gaseous CF3CH2, name: 2,2,2-trifluoroethyl radical by ωB97M-V without VV10//ωB97X-D3(BJ) (remark: not checked against measurements) => mean static electronic polarisability 4.35 Å³
amorphous Al2O3 with 7.2 OH per nm², reaction [C2H5O]* + Mo(PhEt)2 → [C2H5O]Mo(PhEt)* + PhEt (Mo(PhEt)2 = bis(ethylbenzene)molybdenum) at a full inhibitor layer of ethanol (bound by EtOH + OH* → C2H5O* + H2O; 5.4 per nm²), less one molecule per cell,, 1.11 nm² cell, gas at 10 Pa by transition-state theory on HSE06-D3(BJ)//r2SCAN+rVV10 (remark: not checked against measurements; from a constrained structure, not a true saddle; one patch of a glass that a learned potential made; the slab has a lower form; the top may be a constrained point on the way into the layer; with estimated vibrations) => log10 of the probability of reaction per gas-surface collision at 250 °C -27.8
a vacancy of N beside a vacancy of N in free-standing monolayer h-BN by HSE06 => charge state with the lowest formation energy at midgap EF 0.00 e, upper limit of the stable charge-state range 1 e, q_min (stable charge states) -1 e
vapor-phase conversion of NbI5 and BH3 into NbHI4 and BH2I by exchange of ligands by ωB97X-D3(BJ) => change in entropy from reactants to products at 298 K and 1 bar 25.2 J/(mol K), ZPE correction to ΔH_rxn 3.3 kJ mol⁻¹
In2O3 in the amorphous state, O atom (bonded to 4 In; 3.93 Å from the defect) at an O vacancy holding two H (charge +2; as one H on metal and a hydroxyl; the missing O was bonded to 4 In; nearest metals In at 2.0 Å, In at 2.3 Å, In at 2.4 Å, In at 3.0 Å and In at 3.7 Å) by r²SCAN (remark: not checked against measurements; a learned potential made the glass; without the cell's charged background, about 0.2 eV higher per unit of positive charge; with the core hole its sign may differ) => initial-state O 1s core-level binding energy shift relative to the O average in the defect-free film 0.11 eV, initial-state O 1s core-level binding energy shift relative to the same atom in the defect-free structure -0.05 eV
amorphous SiO2 with 4.1 Si-CH3 per nm², etch step (*O)2Si(CH3)2 + H2O(g) → (*O)Si(CH3)2(OH) + *OH (H2O breaking the Si-O back bond), at the Si that starts bonded to O at 1.64, O at 1.65, C at 1.84 and C at 1.85 Å, whose 1.64 Å bond breaks, 1.45 nm² cell by HSE06-D3(BJ)//r2SCAN+rVV10 with a CCSD(T) cluster correction (remark: not checked against measurements; may include the release of crowding strain; one patch of a glass that a learned potential made; one site of one small amorphous model) => reaction energy from separated reactants to product -0.27 eV
Ru in P6_3/mmc, No. 194, hydrostatic pressure fixed at 4 GPa by r²SCAN => unit cell dimension a 2.693 Å, length of lattice vector c 4.246 Å
β-Si3N4(0001) with F and NH coverages of 6.0 and 6.0 nm⁻², etch step (*N)2(*NH)SiF + CHF3(g) → (*N)2SiF2···*NH(CHF2) (CHF3 adding across the Si-N back bond (to *NH)), 1.50 nm² surface cell by r2SCAN+rVV10 => zero-point vibrational energy (ZPVE) correction to the barrier height from the adsorbed state -0.02 eV, zero-point energy correction to the TS energy with respect to the isolated reactants 0.01 eV, zero-point energy correction to the adsorption energy prior to reaction 0.03 eV, ZPE(product) − ZPE(separated reactants) 0.09 eV
AlOF (amorphous), top Al atom (originally bonded to 4 F and 2 O) carrying 2 acac (the surface has 2 F fewer), on a reconstructed surface, cell area 1.39 nm² by r2SCAN+rVV10 (remark: a state may be metastable; one site of one small amorphous model) => q_Bader(Al) 2.62 e, total Bader charge of the ligands -1.71 e, Δz of the Al atom (positive outward) 0.03 Å, shortest surface bond of the Al atom 1.81 Å, remaining back-bond count of the Al atom to the surface 4
the gas-phase dissociative electron attachment e⁻ + Rh(acac) → Rh⁻ + acac, acac: acetylacetonato by PBE0-D3(BJ)//ωB97X-D3(BJ) (remark: not checked against measurements; a ground state's spin is unsure; an atom's spin-orbit lowering may be too small) => thermochemical threshold at 0 K 2.30 eV
reaction NbOBr(g) + e⁻ → NbBr(g) + O⁻(g) by r2SCAN-D4//ωB97X-D3(BJ) (remark: not checked against measurements) => thermochemical threshold at 0 K 6.04 eV
Al7BN8 in Cm, No. 8, chlorine at an interstitial site, alloy with ordered site occupancies by DD-RSH-CAM (remark: a lower state may be missing; a charge may not be stable; the guest may have taken a host atom's site; this method missed its lab check) => transition level ε(+4/+3) measured from the VBM 0.23 eV, transition level ε(+4/+3) measured down from the CBM 5.69 eV